Calculated properties

Within r2SCAN+rVV10, YLuH4S4Cl2 in Pm is found to have a formation enthalpy of -1.37 eV atom⁻¹.
Within GGA-PBEsol, BaPtNi in Imma, no. 74 is found to have a mean density of states in a window of roughly ±0.4 eV centred on EF of 0.553 states/eV per atom and a maximum phonon frequency at Γ (simulation cell) of 177.7 cm-1.
Within HISS, TaRuRhGa in F-43m (remark: without LO-TO splitting) is found to have a highest phonon wavenumber at q = 0 (without LO–TO splitting) of 196 cm-1.
Within DFT-LDA, Heusler NbRu2Al (+1.5% biaxial strain in the (001) plane) (remark: without LO-TO splitting) is found to have a highest phonon wavenumber at q = 0 (without LO–TO splitting) of 311 cm-1.
Within r2SCAN meta-GGA, Li3AgCl4 in R3m, no. 160 is found to have a lowest zone-center optical phonon frequency (negative if imaginary) of 21.14 cm-1.
MgV2Te4 in C2/m, no. 12 was studied in HSE06 hybrid DFT, where its largest on-site spin moment equals 2.253 μB.
Within PET-OMat-S (machine-learned potential), ordered In0.6Ga0.4N in R3m, no. 160 is found to have an incompressibility of 132 GPa.
Within PET-OMAD-S (machine-learned potential), ordered AlP0.5As0.5 in C2/m, no. 12 is found to have an arithmetic mean of the Voigt and Reuss shear moduli of 33.16 GPa, an E_VRH of 85.43 GPa, a Poisson's ratio νH in the Hill approximation of 0.288, a Vickers hardness HV from an empirical formula of 5.007 GPa, a longitudinal sound velocity vl (polycrystalline) of 6.120 km/s and a polycrystalline transverse sound velocity of 3.338 km/s.